At the r2SCAN with spin-orbit coupling level, IrSeBr in R-3, rhombohedral shows a spin splitting at the valence edge in r2SCAN of 0.000 meV, a Rashba coefficient of the valence edge in r2SCAN of 0.00 eV Å, a spin splitting at the conduction edge in r2SCAN of 0.000 meV, a Rashba coefficient of the conduction edge in r2SCAN of 0.00 eV Å and a valley splitting of the valence edge in r2SCAN of 0.000 meV.
According to r2SCAN with spin-orbit coupling, K2AuBi intermetallic in Cmcm, orthorhombic has a spin splitting at the valence edge in r2SCAN of 0.000 meV, a Rashba coefficient of the valence edge in r2SCAN of 0.00 eV Å, a spin splitting at the conduction edge in r2SCAN of 0.000 meV, a Rashba coefficient of the conduction edge in r2SCAN of 0.00 eV Å and a valley splitting of the valence edge in r2SCAN of 0.000 meV.
At the r2SCAN with spin-orbit coupling level, KMgBi intermetallic in P4/nmm, tetragonal shows a spin splitting at the valence edge in r2SCAN of 0.000 meV, a Rashba coefficient of the valence edge in r2SCAN of 0.00 eV Å, a spin splitting at the conduction edge in r2SCAN of 0.000 meV, a Rashba coefficient of the conduction edge in r2SCAN of 0.00 eV Å and a valley splitting of the valence edge in r2SCAN of 0.000 meV.
According to r2SCAN with spin-orbit coupling, B2 TlCl has a spin splitting at the valence edge in r2SCAN of 0.000 meV, a Rashba coefficient of the valence edge in r2SCAN of 0.00 eV Å, a spin splitting at the conduction edge in r2SCAN of 0.000 meV, a Rashba coefficient of the conduction edge in r2SCAN of 0.00 eV Å and a valley splitting of the valence edge in r2SCAN of 0.000 meV.
At the r2SCAN with spin-orbit coupling level, Ba5SnSbI3 in Cm, monoclinic shows a spin splitting at the valence edge in r2SCAN of 12 meV, a spin splitting at the conduction edge in r2SCAN of 0.000 meV, a Rashba coefficient of the conduction edge in r2SCAN of 0.04 eV Å and a valley splitting of the valence edge in r2SCAN of 0.000 meV.
According to r2SCAN with spin-orbit coupling, magnesium zirconium iodide (MgZrI4) in P3m1, trigonal has a spin splitting at the valence edge in r2SCAN of 129 meV, a spin splitting at the conduction edge in r2SCAN of 48 meV and a valley splitting of the valence edge in r2SCAN of 129 meV.
At the r2SCAN with spin-orbit coupling level, scheelite-type RbReO4 shows a spin splitting at the valence edge in r2SCAN of 0.000 meV, a Rashba coefficient of the valence edge in r2SCAN of 0.00 eV Å, a spin splitting at the conduction edge in r2SCAN of 0.000 meV, a Rashba coefficient of the conduction edge in r2SCAN of 0.00 eV Å and a valley splitting of the valence edge in r2SCAN of 0.000 meV.
According to r2SCAN with spin-orbit coupling, Cs2PdBi2 intermetallic in Cmcm, orthorhombic has a spin splitting at the valence edge in r2SCAN of 0.000 meV, a Rashba coefficient of the valence edge in r2SCAN of 0.00 eV Å, a spin splitting at the conduction edge in r2SCAN of 0.000 meV, a Rashba coefficient of the conduction edge in r2SCAN of 0.00 eV Å and a valley splitting of the valence edge in r2SCAN of 0.000 meV.